Calculated properties

| compound | case | method | remark | result |
|---|---|---|---|---|
| B-doped layered hexagonal Al0.75Sc0.25N (8.33% of cation sites, layers held flat) | wz (0001) in-plane lattice, ε∥ = +1%, 1 SQS, Al32Sc12B4N48 | PBEsol | the same calculation in HSE06 missed its lab check | calculated band gap Eg (counting any defect levels) 1.64 eV |
| isolated slab with 8 metal-atom layers built from bulk ferroelectric Pca21 Hf0.5Zr0.5O2 in the (101) orientation | c-axis polarization, alternating hafnium and zirconium planes, uptake of 1 NH2⁻ per 37 Å² on the positive face and as many H⁺ on the negative face | HSE06 on r2SCAN+rVV10 geometries | not checked against measurements; sensitive to the arrangement of H; the k-mesh can miss a band edge | χ (bulk CBM, P⁺ surface) 1.60 eV; bulk-referenced electron affinity (negative polarization face) 1.09 eV |
| the second transition state in the aqueous cleavage of the Si-O bond of Si(OH)3-OH by HF with HCl | 3 further explicit waters, etchant at 1 mol/L, its parts already together, associative path; at this point: 2 H transfers | B3LYP-D4/C-PCM | - | distance between the central Si and the leaving O 1.672 Å; abs(ν_imag) 533 cm-1 |
| amorphous In-Zn mixed oxide with a molar In-to-Zn ratio of 1:1 | O atom (bonded to 3 In and 1 Zn; 3.29 Å from the defect) at an O vacancy (charge +2; the missing O was bonded to 1 In and 3 Zn; nearest metals Zn at 2.3 Å, Zn at 2.3 Å, Zn at 2.5 Å, In at 2.5 Å and Zn at 3.0 Å) | r²SCAN | not checked against measurements; a learned potential made the glass; without the cell's charged background, about 0.2 eV higher per unit of positive charge; with the core hole its sign may differ | initial-state oxygen 1s core-electron binding energy minus its mean value in the film without defects 0.46 eV; initial-state chemical shift of the O 1s XPS binding energy from the same atom's defect-free value 0.29 eV |
| second intermediate in the aqueous cleavage of the Si-O bond of Si(OSiH3)3-OH (a cluster model of SiO2) by F⁻ with NH4⁺ | 3 further explicit waters, etchant at 1 mol/L, its parts already together, associative path; at this point: adduct | B3LYP-D4/C-PCM | - | distance between the central Si and the leaving O 1.831 Å; interatomic distance between Si and F in the new bond 1.742 Å; ∠(new ligand–central atom–leaving group) 178 ° |
| clean W(100) surface | one impact of a neutral 8 eV He atom, normal impact, in-plane distance from the aim point 0.46 Å for outermost-layer W and 1.80 Å for W at depth 1.5 Å, sample at 0 K, depths referenced to the topmost host atom, negative outward | r2SCAN molecular dynamics | one trajectory, not a mean | ΔPE at 20.2 fs 0.65 eV; ΔPE at 23.7 fs 0.35 eV; ΔPE at 27.2 fs 0.17 eV; ΔPE at 30.6 fs 0.12 eV; ΔPE at 71.2 fs 0.36 eV |
| gas-phase reaction Ru(iPr-amd)2 + H2O → Ru(OH)(iPr-amd) + HiPr-amd | iPr-amd: N,N'-diisopropylacetamidinato | r2SCAN-D4//PBE0-D3(BJ) | not checked against measurements | reaction enthalpy change, ΔH_rxn (298 K) 101.3 kJ mol⁻¹ |
| O vacancy that has trapped two H in amorphous In–Ga oxide of composition In:Ga = 3:1 | - | HSE06 | a learned potential made the glass; not checked against measurements; the RPA puts such levels lower in energy | spread (1σ) of the +2/0 defect transition level over sites 0.16 eV; site-to-site standard deviation of the +2/0 thermodynamic transition level, allowing any energy-lowering hop in each charge state 0.14 eV |
| CHC(O)O_ads on rhodium (211) | - | rev-vdW-DF2 | - | smallest bond length between C of the adsorbate and Rh of the surface 2.02 Å; smallest bond length between O of the adsorbate and Rh of the surface 2.08 Å; intra-adsorbate C–H bond length 1.10 Å; internal C-C bond length of the adsorbate 1.49 Å; longest C-O bond length in the adsorbate 1.29 Å |
| conversion of adsorbed AlH(CH3)2F and adsorbed RuF4 into adsorbed Al(CH3)2F and adsorbed RuHF4 on Al-terminated RuAl(100) | - | harmonic transition-state theory on r2SCAN+rVV10//rev-vdW-DF2 | the same calculation in rev-vdW-DF2 missed its lab check on barriers; the barrier may be too low, as DFT didn't follow the whole path; a much lower path may exist | log10(kf/s⁻¹) at 200 °C, per site at unit coverages -3.7; log10(kf/s⁻¹) at 300 °C, per site at unit coverages -0.7; log10(kf/s⁻¹) at 400 °C, per site at unit coverages 1.3; common logarithm of the rate constant of the back reaction in s⁻¹ per site, at 300 °C and unit coverages 4.8 |
| reaction MoH((CH3)3CN)2Cl* → Mo((CH3)3CN)2Cl* + H* on Mo(110) | - | harmonic transition-state theory on optB88-vdW//rev-vdW-DF2 | the same calculation in rev-vdW-DF2 missed its lab check on barriers | common logarithm of the rate constant of the back reaction in s⁻¹ per site, at 300 °C and unit coverages 10.9 |
| copper cluster containing 5 atoms, supported on aluminum(111) | most stable flat-lying geometry | r2SCAN+rVV10 | - | smallest Cu-Cu separation within the cluster 2.45 Å; nearest-neighbor distance to a surface Al atom 2.38 Å; net Hirshfeld spin moment of the cluster 0.0 μ_B; adhesion energy relative to the free cluster frozen in its supported geometry (positive = bound) 9.21 eV |
| cubic rocksalt (B1) GaN with zinc and zirconium substituting 16.7% and 16.7% of the cations, respectively | zero pressure, one Ga32Zn8Zr8N48 SQS | PBEsol | the same calculation in r2SCAN+rVV10 missed its lab check | ΔE relative to wurtzite 498.0 meV per formula unit |
| aqueous [Ru(C2H4NO2)2(H2O)2]⁺ | octahedral, doublet, ligand bound by 2 amine N and 2 carboxyl O; ligand, in any protonation state: glycinate | B3LYP-D4/C-PCM with no outer waters | - | maximum harmonic vibrational wavenumber 3798 cm-1 |
| amorphous In2O3 (a-In2O3) | O atom (bonded to 4 In; 3.38 Å from the defect) at interstitial H (charge -1; as a hydroxyl; nearest metals In at 2.6 Å, In at 2.7 Å, In at 2.7 Å, In at 2.8 Å and In at 2.9 Å) | HSE06 on r2SCAN geometries | such values missed their lab check; a learned potential made the glass; it may ionize in a larger cell; metals trap two of the electrons, and in HSE06 such forms are almost never as stable as charge +1 | ¹⁷O quadrupolar coupling constant C_Q -1.64 MHz |
| the gas-phase dissociative ionization e⁻ + guan → CH3CHNC(N(CH3)2)NCH(CH3)2 + CH3⁺ + 2 e⁻ | parent molecule: the neutral radical of the N,N'-diisopropyl-2-dimethylamidoguanidinato ligand | B2GP-PLYP-D3(BJ)//ωB97X-D3(BJ) | not checked against measurements | Eth (thermochemical, 0 K) 10.49 eV |